* bare β-Si3N4(0001), reaction InMe3 → InMe2* + Me* (dissociative adsorption), computational cell spanning 1.50 nm^2: RPBE//r²SCAN+rVV10 (remark: not checked against measurements; other bonds change too) ΔE from reactants at infinite separation to product -4.07 eV
* the reaction Ta(CH3)2* → Ta(CH3)* + CH3* on Al-terminated Al3Ta(110): RPBE//rev-vdW-DF2 (remark: this method puts whole depositions too far uphill) reaction energy with each species adsorbed separately 0.47 eV
* Mo(PF₂)₂(PF₃)* fragmentation step giving Mo(PF₂)(PF₃)* + PF₂* on an Mo(110) slab: rev-vdW-DF2 (remark: this method puts whole depositions too far uphill; a ligand is bound by another atom than usual) reaction energy with each species adsorbed separately -0.04 eV
* amorphous SiO2, reaction Si-O + CH3OH → Si-OCH3 + H-O of one molecule with one Si-O bond, at one 1.61 Å bond picked as typical, with the attacked Si bonded to 4 O, and the leaving O to 2 Si at an angle of 158° to the bond: r²SCAN on r²SCAN+rVV10 geometries (remark: the same calculation in r2SCAN+rVV10 missed its lab check on reaction energies; a learned potential made the glass) ΔEr with respect to the isolated gas molecule and the empty glass host (exothermic if < 0) 0.78 eV
* bare Ru(0001), reaction C4H7O2* → C4H7O* + O* at a full inhibitor layer of butanoic acid (bound by nPrCOOH → C4H7O2* + ½ H2; 6.3 per nm²), 1.57 nm² cell: rev-vdW-DF2//r²SCAN+rVV10 (remark: r2SCAN+rVV10 missed its lab check on layers' densities and losses; the products may lie far above their lowest places) ΔE_rxn to the adsorbed products 0.97 eV
* H₂* → 2 H* on acac-precovered Rh(111) (1.3 acac/nm²), 1.57 nm² cell, acac: acetylacetonate: RPBE//rev-vdW-DF2 (remark: not checked against measurements; it may split as it lands) reaction energy with each species adsorbed separately -0.53 eV
* otherwise H-terminated Si(110), reaction SiH2(g) → SiH2* (addition to dangling bonds; the Si atom bridges the two sites) at two bonded surface atoms (bare Ge and bare Ge), 1.25 nm² simulation cell: r²SCAN+rVV10 (remark: not checked against measurements; a structure isn't fully relaxed) overall reaction energy, from the separated reactants to the product -3.02 eV
* elementary step COH* → CO* + H* on β-Mo₂N(001) (Mo/N termination): r²SCAN+rVV10//rev-vdW-DF2 (remark: not checked against measurements) reaction energy with each species adsorbed separately -0.72 eV
* amorphous HfO₂ film surface with an areal OH density of 6.7/nm², reaction [C6H5S]* + HfCp(NMe2)3 → NMe2* + [C6H5S]Hf(C5H5)(NMe2)2 (HfCp(NMe2)3 = (cyclopentadienyl)tris(dimethylamido)hafnium) at a full inhibitor layer of benzenethiol (bound by PhSH + OH* → C6H5S* + H2O; 4.2 per nm²), less one molecule per cell,, 1.19 nm² periodic slab model: ωB97M-V//r²SCAN+rVV10 (remark: not checked against measurements; one patch of a glass that a learned potential made) adsorbed-product state energy with respect to the isolated reactants -0.71 eV, overall reaction energy, separated reactants to separated products 0.00 eV
* TiCl₃* decomposition to TiCl₂* + Cl* on the Si termination of C49-TiSi₂(021) in the a < c < b cell setting: RPBE//rev-vdW-DF2 (remark: this method puts whole depositions too far uphill; the surface itself rearranges) reaction energy with each species adsorbed separately -0.40 eV
* dissociation of adsorbed NCCN into adsorbed CCN and N on Ir(111): r²SCAN+rVV10//rev-vdW-DF2 (remark: not checked against measurements) reaction energy with each species adsorbed separately -1.22 eV
* Si(100)-(2×1), with one H on each dimer atom, carrying the product of MoO2Br2 → MoOBr2(H)* + O* (with what it took from the surface in brackets), reaction MoHOBr2* + H2 → MoH2Br2(OH)*, 1.18 nm² periodic slab model: r²SCAN+rVV10 (remark: not checked against measurements) adsorbed-product state energy with respect to the isolated reactants 0.52 eV